First-principles data

[DFT (r2SCAN)] interstitial O at the Σ9 (221)[1-10] symmetric tilt grain boundary in diamond-cubic Si, most stable interstitial site, charge 0, one solute atom per 1.33 nm² (remark: not checked against measurements): solute segregation energy, referenced to an interstitial site in bulk Si (negative values favour segregation) = -0.51 eV